First-principles data

When neutral antisite sulfur on the selenium sublattice (site 1 of 2) in Pb7S4Se3 (C2/m) (42-atom cell, chemical potentials of the pure elements) is calculated with hybrid DFT (HSE06), the energy of formation is 0.09 eV.
We ran DFT (r2SCAN) on a neutral vacant niobium site (site 4 of 5) in Nb5WC2N4 (P3m1) (48-atom cell, chemical potentials of the pure elements) and found that its energy of formation is 4.02 eV.
We ran hybrid DFT (HSE06) on a neutral Ti-on-Al antisite in Ti2MoAlC2 (P63mc) (48-atom cell, from the pure elements) (remark: doubtful: it includes the strain energy of another functional's geometry) and found that its energy of formation is 0.93 eV.
When a neutral Zn vacancy in ZnGaBi (F-43m) (24-atom cell, from the pure elements) is calculated with DFT (r2SCAN) (remark: doubtful), the energy of formation is 0.00 eV.
When a neutral Se vacancy (site 1 of 3) in Hg3Se2Te (Pmm2) (24-atom cell, from the pure elements) is calculated with DFT (r2SCAN), the energy of formation is 1.77 eV.
When a neutral vacant calcium site (site 3 of 4) in Ca7Sn2GeN2 (Cmmm) (24-atom cell, chemical potentials of the pure elements) is calculated with optB86b-vdW (remark: doubtful: it includes the strain energy of another functional's geometry), the energy of formation is 3.28 eV.
We ran PET-OMAD-S (machine-learned potential) on a neutral vacant hafnium site (site 3 of 6) in Hf6ZrCN6 (R3m) (42-atom cell, chemical potentials of the pure elements) and found that its energy of formation is 2.85 eV.
When a neutral Al interstitial in Au3GaAl2 (P21/m) (24-atom cell, from the pure elements) is calculated with hybrid DFT (HSE06) (remark: doubtful: it includes the strain energy of another functional's geometry), the energy of formation is 1.37 eV.
We ran DFT (PBEsol) on a neutral vacant antimony site (site 2 of 3) in Sr2PtNi3Sb4 (P-4m2) (30-atom cell, chemical potentials of the pure elements) and found that its energy of formation is 1.72 eV.
When a neutral vacant gold site in Ca3Au2AgIn3 (P31m) (27-atom cell, chemical potentials of the pure elements) is calculated with hybrid DFT (HSE06) (remark: doubtful: it includes the strain energy of another functional's geometry), the energy of formation is 1.61 eV.
When neutral antisite sulfur on the selenium sublattice (site 3 of 5) in Pb5SnSSe5 (P1) (36-atom cell, chemical potentials of the pure elements) is calculated with rSCAN (remark: doubtful: it includes the strain energy of another functional's geometry), the energy of formation is 0.04 eV.
We ran DFT (r2SCAN) on neutral oxygen at an interstitial site in ScPt2Sn (P6_3/mmc) (32-atom cell, chemical potentials of the pure elements) and found that its energy of formation is -1.68 eV.
When neutral antisite magnesium on the antimony sublattice (5-fold site) in MgLa2Ni4Sb3 (P-4m2) (30-atom cell, chemical potentials of the pure elements) is calculated with PET-OMat-S (machine-learned potential), the energy of formation is 2.01 eV.
When neutral antisite tantalum on the iridium sublattice in L10 TaIr (Ta-rich environment, 32 atoms per supercell) is calculated with DFT (PBEsol), the energy of formation is 0.58 eV.
We ran hybrid DFT (HSE06) on a neutral vacant aluminum site in Sc2Ga8Al (P4/mmm) (44-atom cell, chemical potentials of the pure elements) (remark: doubtful: it includes the strain energy of another functional's geometry) and found that its energy of formation is -0.05 eV.
We ran SevenNet-0 (machine-learned potential) on neutral antisite zirconium on the nickel sublattice in ZrNiSi (Pnma) (24-atom cell, chemical potentials of the pure elements) and found that its energy of formation is 1.97 eV.
We ran hybrid DFT (HSE06) on a neutral Zn-on-In antisite (site 2 of 2) in InZnBr3 (P1) (30-atom cell, from the pure elements) (remark: doubtful: it includes the strain energy of another functional's geometry) and found that its energy of formation is 1.32 eV.
We ran r²SCAN+rVV10 on neutral antisite iron on the niobium sublattice in barium ferroniobate (P4/mmm) (40-atom cell, chemical potentials of the pure elements) (remark: not the ground state) and found that its energy of formation is 5.55 eV.
When a neutral vacant bismuth site in Ca2SnBi4 (I4/mmm) (28-atom cell, chemical potentials of the pure elements) is calculated with DFT (PBEsol) (remark: doubtful), the energy of formation is 0.90 eV.
When a neutral Au vacancy in GdAuCu4 (F-43m) (24-atom cell, from the pure elements) is calculated with hybrid DFT (HSE06) (remark: doubtful: it includes the strain energy of another functional's geometry), the energy of formation is 2.19 eV.
When a neutral Cu interstitial in CdTiTeO6 (P312) (27-atom cell, from the pure elements) is calculated with hybrid DFT (HSE06) (remark: doubtful: it includes the strain energy of another functional's geometry), the energy of formation is 2.27 eV.
When a neutral vacant palladium site (site 5 of 5) in VCrPd14 (P4/mmm) (32-atom cell, chemical potentials of the pure elements) is calculated with PET-OMat-S (machine-learned potential), the energy of formation is 1.42 eV.
We ran GAM on a neutral Nb-on-Cu antisite in NbRh2Cu (P4/mmm) (32-atom cell, from the pure elements) (remark: doubtful: it includes the strain energy of another functional's geometry) and found that its energy of formation is 1.01 eV.
When neutral antisite tantalum on the tungsten sublattice in TaWMoSi6 (I4mm) (36-atom cell, chemical potentials of the pure elements) is calculated with r²SCAN-L (remark: doubtful: it includes the strain energy of another functional's geometry), the energy of formation is -0.18 eV.